harmonic transition-state theory on r²SCAN+rVV10//rev-vdW-DF2 run on the reaction CH3NN* → CH2NN* + H* on Pt(111) (remark: the same calculation in rev-vdW-DF2 missed its lab check on barriers) finished: decadic logarithm of the forward rate coefficient in s⁻¹ at 200 °C = 2.9, decadic logarithm of the forward rate coefficient in s⁻¹ at 300 °C = 4.5, decadic logarithm of the forward rate coefficient in s⁻¹ at 400 °C = 5.7, 300 °C reverse rate constant per site at unit coverages, log10(k/s⁻¹) = 4.4
harmonic transition-state theory on RPBE//rev-vdW-DF2 run on reaction Ru(EtCp)(dmpd)* → Ru(cyclo[C(CH2CH3)CCHCHCH])(dmpd)* + H* on Ru(10-15) precovered with 1.2 dmpd per nm², 1.69 nm² cell, dmpd: 2,4-dimethylpentadienyl (remark: may be too fast, as any rise to the separated fragments isn't counted; the reactant is unbound in this method, so this means little) finished: decadic logarithm of the forward rate coefficient in s⁻¹ at 200 °C = 10.3, decadic logarithm of the forward rate coefficient in s⁻¹ at 300 °C = 10.8, decadic logarithm of the forward rate coefficient in s⁻¹ at 400 °C = 11.1
harmonic transition-state theory on optB88-vdW//rev-vdW-DF2 run on the reaction Co(iPr-amd)2* → Co(iPr-amd)* + iPr-amd* on Si-terminated CoSi2(111) precovered with 5.4 Cl per nm², 1.49 nm² cell, iPr-amd: N,N'-diisopropylacetamidinate (remark: the same calculation in rev-vdW-DF2 missed its lab check on clean surfaces' barriers; includes a transfer of charge that depends on the cell, and is probably overstated; a lower path may have been missed; may be too fast, as any rise to the separated fragments isn't counted) finished: decadic logarithm of the forward rate coefficient in s⁻¹ at 200 °C = -13.1, decadic logarithm of the forward rate coefficient in s⁻¹ at 300 °C = -8.9, decadic logarithm of the forward rate coefficient in s⁻¹ at 400 °C = -6.0
harmonic transition-state theory on RPBE//rev-vdW-DF2 run on the reaction N2H4* + CH3O* → CH3OH* + NH2NH* on Hf/N-terminated HfN(100) (remark: a lower minimum lies just before the saddle) finished: common logarithm of the rate constant of the forward reaction in s⁻¹ per site, at 200 °C and unit coverages = 4.7, common logarithm of the rate constant of the forward reaction in s⁻¹ per site, at 300 °C and unit coverages = 6.0, common logarithm of the rate constant of the forward reaction in s⁻¹ per site, at 400 °C and unit coverages = 7.0
harmonic transition-state theory on rev-vdW-DF2 run on dissociation of adsorbed Si2H6 into adsorbed SiH3SiH2 and H on Si-precovered Mo(321) (5.4 Si atoms per nm²), surface cell area 1.11 nm² (remark: this method missed its lab check on clean surfaces' barriers; an adsorbate has partly split; it may split as it lands) finished: decadic logarithm of the forward rate coefficient in s⁻¹ at 200 °C = 11.9, decadic logarithm of the forward rate coefficient in s⁻¹ at 300 °C = 12.1, decadic logarithm of the forward rate coefficient in s⁻¹ at 400 °C = 12.3
harmonic transition-state theory on optB88-vdW//rev-vdW-DF2 run on the reaction H2* → 2 H* on Ru/Si-terminated CsCl-type RuSi(110) precovered with 8.2 Cl per nm², 0.97 nm² cell (remark: the same calculation in rev-vdW-DF2 missed its lab check on clean surfaces' barriers; the layer rearranges into a higher form than its reference, and a lower one may exist; the layer has a lower arrangement that the search missed; the surface itself rearranges; the search may have missed a lower arrangement of the layer) finished: decadic logarithm of the forward rate coefficient in s⁻¹ at 200 °C = 3.8, decadic logarithm of the forward rate coefficient in s⁻¹ at 300 °C = 5.4, decadic logarithm of the forward rate coefficient in s⁻¹ at 400 °C = 6.5
harmonic transition-state theory on r²SCAN+rVV10//rev-vdW-DF2 run on the reaction Ir(cyclo[C(CHCH3)CHCHCHCH])* → Ir* + cyclo[C(CHCH3)CHCHCHCH]* on Ir(111) precovered with 3.9 N per nm², 1.03 nm² cell (remark: the same calculation in rev-vdW-DF2 missed its lab check on clean surfaces' barriers; DFT didn't follow the whole path) finished: decadic logarithm of the forward rate coefficient in s⁻¹ at 200 °C = -14.0, decadic logarithm of the forward rate coefficient in s⁻¹ at 300 °C = -9.3, decadic logarithm of the forward rate coefficient in s⁻¹ at 400 °C = -6.0, 300 °C reverse rate constant per site at unit coverages, log10(k/s⁻¹) = -4.9
harmonic transition-state theory on RPBE//rev-vdW-DF2 run on Al(hfac)(CH3)(ads) → Al(CH3)(ads) + hfac(ads) on Rh(100), hfac: hexafluoroacetylacetonate finished: decadic logarithm of the forward rate coefficient in s⁻¹ at 200 °C = 3.7, decadic logarithm of the forward rate coefficient in s⁻¹ at 300 °C = 5.4, decadic logarithm of the forward rate coefficient in s⁻¹ at 400 °C = 6.6, 300 °C reverse rate constant per site at unit coverages, log10(k/s⁻¹) = 7.9
harmonic transition-state theory on rev-vdW-DF2 run on the reaction Cu(hfac)(cod)* → Cu(cyclo[CCH2CH2CHCHCH2CH2CH])(hfac)* + H* on Al/Cu-terminated θ-CuAl2(101), cod: 1,5-cyclooctadiene, hfac: hexafluoroacetylacetonate (remark: this method missed its lab check on barriers; the surface itself rearranges; it probably has a faster way to split) finished: decadic logarithm of the forward rate coefficient in s⁻¹ at 200 °C = -0.9, decadic logarithm of the forward rate coefficient in s⁻¹ at 300 °C = 1.5, decadic logarithm of the forward rate coefficient in s⁻¹ at 400 °C = 3.3, 300 °C reverse rate constant per site at unit coverages, log10(k/s⁻¹) = 1.9, reactive sticking coefficient at 300 °C (log10) = 0.0
harmonic transition-state theory on optB88-vdW//rev-vdW-DF2 run on the reaction CH3C(CH2)CH3* → CH3C(CH)CH3* + H* on Mo/Si-terminated tetragonal MoSi2(110) (remark: the same calculation in rev-vdW-DF2 missed its lab check on barriers) finished: decadic logarithm of the forward rate coefficient in s⁻¹ at 200 °C = 8.1, decadic logarithm of the forward rate coefficient in s⁻¹ at 300 °C = 9.1, decadic logarithm of the forward rate coefficient in s⁻¹ at 400 °C = 9.7, 300 °C reverse rate constant per site at unit coverages, log10(k/s⁻¹) = 8.7, reactive sticking coefficient at 300 °C (log10) = -0.4
harmonic transition-state theory on optB88-vdW//rev-vdW-DF2 run on reaction Ni(CH2CHCH2)(Cp)* → Ni(CH2CHCH2)* + (Cp)* on Si-terminated NiSi2(111) precovered with 5.2 H per nm², surface cell area 1.15 nm² (remark: the same calculation in rev-vdW-DF2 missed its lab check on clean surfaces' barriers; DFT didn't follow the whole path; may be too fast, as any rise to the separated fragments isn't counted) finished: decadic logarithm of the forward rate coefficient in s⁻¹ at 200 °C = 8.7, decadic logarithm of the forward rate coefficient in s⁻¹ at 300 °C = 9.6, decadic logarithm of the forward rate coefficient in s⁻¹ at 400 °C = 10.2, log₁₀ of the reaction probability per gas-surface collision at 300 °C, without blocking by the layer = 0.0
harmonic transition-state theory on optB88-vdW//rev-vdW-DF2 run on the reaction AlH2Cl* → AlH2* + Cl* on Al-terminated Ni2Al3(10-11) (remark: the same calculation in rev-vdW-DF2 missed its lab check on barriers) finished: decadic logarithm of the forward rate coefficient in s⁻¹ at 200 °C = 9.8, decadic logarithm of the forward rate coefficient in s⁻¹ at 300 °C = 10.3, decadic logarithm of the forward rate coefficient in s⁻¹ at 400 °C = 10.6, 300 °C reverse rate constant per site at unit coverages, log10(k/s⁻¹) = 9.9, reactive sticking coefficient at 300 °C (log10) = 0.0